Computed values

Calculations on the neutral Ag vacancy (V_Ag) in Co2AuAgSn4 intermetallic [P2/m] (32-atom supercell, referenced to the pure elements) with PET-OMat-S (machine-learned potential) yield a defect formation enthalpy ΔHf of 0.80 eV.
With HISS+SOC, we obtain for a (10-11)-oriented surface of radium cadmium antimonide RaCd2Sb2 [P-3m1] (11.1 Å thick film) a computed Eg (direct) of 1.322 eV.
Calculations on the neutral Se vacancy (V_Se) in ordered PbS0.5Se0.25Te0.25 [P-1] (32-atom supercell, referenced to the pure elements) with PBEsol yield a defect formation enthalpy ΔHf of 2.25 eV.
Calculations on a substitutional Co impurity at the Ni site (Co_Ni) in MoPtNi4 intermetallic [F-43m] (1 out of 16) with r2SCAN yield a density of states within about 0.4 eV of the Fermi energy of 0.944 states/eV per atom.
With PBEsol, we obtain for a substitutional As impurity at the S site (As_S) in zinc-blende CdS (1 out of 16) a computed largest spacing between adjacent energy levels near the Fermi level of 0.742 eV and a computed highest occupied to lowest unoccupied eigenvalue gap of 0.000 eV. In the lab, undoped CdS (zincblende, F-43m) shows a band gap of 2.4 eV (300 K, direct).
With HSE06, we obtain for VFe2Pt3 intermetallic [P4/mmm] a density of states within about 0.2 eV of the Fermi energy of 0.482 states/eV per atom, a spin polarization around the Fermi energy of -17.56 % and a largest local spin magnetic moment μ_spin of 3.473 Bohr magnetons.
With HSE06, we obtain for a substitutional N impurity at the S site (N_S) (next to 2 Mo and 1 W) in a sheet of ordered W0.5Mo0.5SSe (1 out of 12) (remark: doubtful) a valence band maximum below the vacuum level of 5.37 eV.
With r2SCAN+D3(BJ)-ATM, we obtain for the titanium tin selenide TiSnSe4 [P-1] (remark: doubtful: the cell's symmetry or starting geometry may have kept it from a lower structure) a density of states within about 0.4 eV of the Fermi energy of 0.285 states/eV per atom.
With optB88-vdW, we obtain for a substitutional Lu impurity at the La site (Lu_La) in lithium lanthanum iron oxide LiLa2FeO6 [R-3] (doped with 25% lutetium) (remark: not the ground state) a total magnetic moment per cell of 6 Bohr magnetons and a largest local spin magnetic moment μ_spin of 2.327 Bohr magnetons.
With HSE06, we obtain for the copper phosphide Cu2P [Fm-3m] a computed band gap Eg of 0.00 eV.
With PBEsol, we obtain for a neutral Y interstitial (Y_i) in yttrium silicide Y3Si4 [Cmcm] (supercell of 28 atoms, under silicon-rich conditions) a defect formation enthalpy ΔHf of 4.68 eV.
Calculations on the neutral H interstitial (H_i) in SeSi3Te3Y8 [R-3m] (30-atom supercell, referenced to the pure elements) with PBEsol yield a defect formation enthalpy ΔHf of -0.66 eV.
With PBEsol, we obtain for the (100) surface of VIr5 [Cmmm] (7.6 Å film) a surface formation energy of 3.53 J/m^2.
With PBEsol, we obtain for a (101)-oriented surface of Zr2Sn intermetallic [I4/mcm] (4.4 Å thick film) a computed band gap Eg of 0.00 eV.
With PBEsol, we obtain for a substitutional Ni impurity at the Rh site (Ni_Rh) (site 2 of 5) in MoFeRh14 intermetallic [P4/mmm] (1 out of 28) a substitutional energy of -0.09 eV.
Calculations on the (100) surface of BaCaPt [P4/nmm] (4.7 Å film) with HSE03 (remark: doubtful) yield a density of states within about 0.2 eV of the Fermi energy of 0.575 states/eV per atom.
With r2SCAN, we obtain for Ga substituting for Sn in InSnSb [P3m1] (11.1% Ga) a density of states within about 0.4 eV of the Fermi energy of 0.401 states/eV per atom.
Calculations on the palladium platinum telluride Pd8PtTe6 [Pm] (intermediate pair configuration) with r2SCAN yield a shortest Pt–Pt distance of 3.946 angstrom.
Calculations on the lead strontium hafnium sulfide PbSrHfS4 [Cmmm] with HISS yield an average volume per atom of 25.5 Å³ per atom.
With PBEsol, we obtain for a neutral Bi-on-P antisite defect (Bi_P) in BiPTi2 [P63/mmc] (32-atom supercell) a density of states within about 0.4 eV of the Fermi energy of 0.532 states/eV per atom.
Calculations on a substitutional S impurity at the P site (S_P) (next to 1 P and 3 Pd) in palladium gold phosphide Pd3AuP8 [R-3] (doped with 3.12% sulfur) with TASK yield a density of states within about 0.4 eV of the Fermi energy of 0.355 states/eV per atom.
With PBEsol, we obtain for the (11-20) surface of InSbSe2 [R-3m] (6.2 Å film) a workfunction of 4.01 eV.
Calculations on Ge substituting for C in AgNCO [P21/m] (1 in 8) with r2SCAN+D3(BJ) yield a length of lattice vector a of 3.311 angstrom, a b of 6.056 angstrom, a lattice parameter c of 5.773 angstrom, an average of the 2 shortest interatomic distances from the doping site of 1.677 angstrom and a relative change in mean atomic volume of 1.691 %.
With HSE06+D3, we obtain for a 2D sheet of gallium selenide Ga2Se5 [C2/m] (2 monolayers) an average nearest-neighbor distance of 2.416 angstrom, a thickness t measured between outermost atomic centres of 9.826 angstrom and a mean interlayer distance of 6.394 angstrom.